{"compound": "ZnSnN2", "space_group": "R3m", "method": "r²SCAN", "lowest optical phonon at the zone centre (negative if imaginary) [cm⁻¹]": 95.27}
{"compound": "Na2SnPbI6", "space_group": "P4/m", "method": "PBEsol", "formation energy [eV per atom]": -0.89}
{"compound": "cubic ThNi2", "space_group": "Fd-3m", "method": "r²SCAN+rVV10", "formation energy [eV per atom]": -0.30}
{"compound": "tetragonal SrY2Si2", "space_group": "P4mm", "method": "PET-OMat-S (machine-learned potential)", "shear modulus (Hill average) [GPa]": 7.49, "Young's modulus (Hill average) [GPa]": 20.70, "elastic constant C11 [GPa]": 63.80, "elastic constant C12 [GPa]": 6.23, "elastic constant C13 [GPa]": 21.80, "elastic constant C33 [GPa]": 37.15}
{"compound": "W2SSe3", "space_group": "P3m1", "method": "PBE+D3(BJ)", "static dielectric constant": 13.0}
{"compound": "tetragonal GeBi2Te4", "space_group": "I-4m2", "measured": "GeBi2Te4 (R-3m): formation enthalpy = -114 kJ/mol", "method": "RPBE", "remark": "doubtful: it includes the strain energy of another functional's geometry", "formation energy [eV per atom]": -0.01}
{"compound": "monoclinic Mg5Zn", "space_group": "P2/m", "method": "revPBE+D3(BJ)", "remark": "doubtful: it includes the strain energy of another functional's geometry", "formation energy [eV per atom]": 0.00}
{"compound": "orthorhombic LiBiWO6", "space_group": "Imma", "method": "HSE06@PBE", "computed smallest direct gap [eV]": 2.910}
{"compound": "GeS", "space_group": "F-43m", "method": "rev-vdW-DF2", "energy relative to the Pnma structure [meV/atom]": 370.1}
{"compound": "In2GaAlO6", "space_group": "R3", "system": "-1.2% uniaxial strain along [1-100]", "method": "PBE", "energy relative to the unstrained cell [meV/atom]": 1.281, "uniaxial stress, positive in tension [GPa]": -2.946}
{"compound": "trigonal TiSnS3Se", "space_group": "P3m1", "method": "PBE+D3(BJ)", "remark": "doubtful: the gap is so narrow that the bands may be crossed or inverted", "computed band gap [eV]": 0.02}
{"compound": "tetragonal SnPbGe2", "space_group": "P-4m2", "system": "under biaxial strain of -1% in the (110) plane", "method": "PW91", "remark": "doubtful", "density of states within about 0.2 eV of the Fermi level [states/eV per atom]": 0.126}
{"compound": "monoclinic HfPtSe4", "space_group": "P2/m", "method": "MACE-MPA-0+D3(BJ) (machine-learned potential)", "lowest optical phonon at the zone centre (negative if imaginary) [cm⁻¹]": -57.34}
{"compound": "rhombohedral ordered Na0.5Li0.5Ta0.5Nb0.5O3", "space_group": "R3", "system": "(0001) biaxial strain, ε_∥ = +1.5%, ε_⊥ = 0", "method": "HSE06@PBE", "computed band gap [eV]": 4.99}
{"compound": "monoclinic InGaAlN3", "space_group": "Cc", "system": "under biaxial strain of +1.2% in the (100) plane", "method": "PBEsol", "computed smallest direct gap [eV]": 1.496}
{"compound": "tetragonal Hf2NbCN2", "space_group": "I4mm", "system": "lattice fixed to that of Hf2ZrCN2", "method": "PBEsol", "computed band gap [eV]": 0.00}
{"compound": "VWC", "space_group": "Pmn21", "system": "+1.6% uniaxial strain along [100]", "method": "PBEsol", "computed band gap [eV]": 0.00}
{"compound": "monoclinic NbWHf2O8", "space_group": "Cm", "method": "PET-OMat-S (machine-learned potential)", "remark": "doubtful: it relaxed to a cell whose proportions differ from the given one's by over 8%", "lowest optical phonon at the zone centre (negative if imaginary) [cm⁻¹]": 58.07}
{"compound": "antifluorite sodium monosulfide", "measured": "formation enthalpy = -92.4 kcal/mol (298 K)", "method": "PET-OMat-S (machine-learned potential)", "formation energy [eV per atom]": -1.08}
{"compound": "Al2NCl", "space_group": "P3m1", "system": "at 2 GPa", "method": "rVV10", "volume [Å³ per atom]": 17.3}
{"compound": "cubic LaIn3", "space_group": "Pm-3m", "method": "r²SCAN", "volume [Å³ per atom]": 27.1}
{"compound": "orthorhombic ordered Sn0.5Ge0.5", "space_group": "Imm2", "method": "vdW-DF-C09", "density of states within about 0.2 eV of the Fermi level [states/eV per atom]": 0.055}
{"compound": "monoclinic Tl2CoSiO4", "space_group": "Pc", "method": "PBE+U", "volume [Å³ per atom]": 15.8}
{"compound": "WMoSTe3", "space_group": "P3m1", "system": "-1% uniaxial strain along [11-20]", "method": "LDA", "hole mass (harmonic mean over directions) [m_e]": 1.196}